Crystal; Symmetry; System; Theory; Remark; Result
HfO₂ (amorphous, 6.7 surface OH per nm²); -; "F atom (bonded to C; one of 5 alike) of intact adsorbed hexafluoroacetylacetone (enol), surface coverage 0.84 nm⁻²"; PBEsol ΔSCF on r²SCAN+rVV10 geometries; "not checked against measurements; one small patch, and a learned potential made the glass; at best metastable, as a reacted form is lower; a bond of the surface opens"; ΔEB(F 1s) vs. F bonded to C in gas-phase Hhfac, mean of 5 alike atoms -1.59 eV
Ir(111)-(2×2)-O (θ = 1/4, fcc sites); -; "F atom (in F2S; bonded to S; one of 2 alike) of reacted SF4 (split into F2OS (with O from the slab, on Ir) and 2 × F (on Ir)), surface coverage 0.98 nm⁻²"; r²SCAN ΔSCF on r²SCAN+rVV10 geometries; "not checked against measurements; other products may be lower"; "ΔEB(F 1s) + Φ(adsorbate-free surface), relative to the average over 4 F bonded to S in gaseous SF₄ -2.33 eV; initial-state part of the F 1s shift (relative to F bonded to S in gaseous SF4, a mean over 4 such atoms, after adding the adsorbate-free surface's work function) 0.47 eV; final-state (screening) part of the F 1s shift (relative to F bonded to S in gaseous SF4, a mean over 4 such atoms, after adding the adsorbate-free surface's work function) -2.80 eV"
InGaZnO₄ (amorphous, 6.9 surface OH per nm²); -; "F atom (in a molecule with no bond to the surface; bonded to Xe; accepting an H bond from O; one of 2 alike) of intact adsorbed XeF2, surface coverage 0.86 nm⁻²"; r²SCAN ΔSCF on r²SCAN+rVV10 geometries; "not checked against measurements; one small patch, and a learned potential made the glass; the surface is metastable, as it has a lower form; at best metastable, as a reacted form is lower; less sure, as electrons probably drifted into a level that the hole pulls down; a charge-transfer final state, so the main line may lie higher"; "F 1s binding energy shift relative to F bonded to Xe in gas-phase XeF₂ -1.32 eV; F 1s core-level shift minus its initial-state part, relative to F bonded to Xe in gas-phase XeF₂ -1.85 eV"
Ge(100)-(2×1), with one H on each dimer atom; -; "F atom (bonded to Ge of the surface; 0.1 Å above the adsorbate-free surface's top heavy atom) of reacted ClF3 (split into ClF (on H) and 2 × F (on Ge)), coverage 0.78 per nm²"; PBEsol ΔSCF on r²SCAN+rVV10 geometries; "not checked against measurements; other products may be lower"; F 1s core-electron binding-energy shift relative to molecular ClF₃ in the gas phase, F bound to Cl, mean over 3 atoms -4.53 eV
CaF2; Fm-3m; Y on Ca's site next to interstitial F, charge 0, atom: F with 3 Ca at 2.26 to 2.41 Å, 1 Y at 2.28 Å and 1 F at 2.41 Å, 2.3 Å from the defect; HSE06 ΔSCF on r²SCAN geometries; such values missed their lab check, which had only other elements; F 1s core-level shift relative to the perfect crystal 0.37 eV
zinc-blende ZnS(110) with as many H₂S as top-layer Zn, one in three dissociated to SH and H; -; "F atom (in F5W; bonded to W; F-W 1.88 Å) of the adsorbed product of the step S-H* + WF6 → S-WF5* + HF, surface coverage 0.82 nm⁻²"; PBEsol ΔSCF on r²SCAN+rVV10 geometries; "not checked against measurements; the surface is metastable, as it has a lower form; the product may have lower forms; less sure, as electrons probably drifted into a level that the hole pulls down"; F 1s binding energy shift relative to F bonded to W in gas-phase WF₆ -4.18 eV
Si0.5Ge0.5(100), with OH on each dimer's Si and H on its Ge, on alternate sides of the row; -; "F atom (in F2N; bonded to N; accepting an H bond from O; one of 2 alike) of reacted NF3 (split into F2N (on Ge) and F (on Si)), coverage 0.82 per nm²"; r²SCAN ΔSCF on r²SCAN+rVV10 geometries; "not checked against measurements; one random arrangement of the alloy; other products may be lower; less sure, as electrons probably drifted into a level that the hole pulls down"; "F 1s binding energy shift relative to F bonded to N in gas-phase NF₃ -4.51 eV; F 1s core-level shift minus its initial-state part, relative to F bonded to N in gas-phase NF₃ -2.89 eV"
bare GaAs(110); -; "F atom (in FN; bonded to N) of reacted NF3 (split into FN (on As and Ga) and 2 × F (on Ga)), coverage 0.74 per nm²"; HSE06 ΔSCF on r²SCAN+rVV10 geometries; "not checked against measurements; other products may be lower; less sure, as electrons probably drifted into a level that the hole pulls down"; F 1s binding energy shift relative to F bonded to N in gas-phase NF₃ -4.82 eV